WPt$_{2}$SSe$_{5}$ (P3m1) / MS0 (remark: doubtful: it includes the strain energy of another functional's geometry) / E$_{f}$ -0.3 eV per atom
Ge$_{3}$Si$_{5}$ (P-4m2), (110)-plane biaxial strain: +3.6% / DFT-PBEsol / strain component in the direction normal to (110) -3.043 %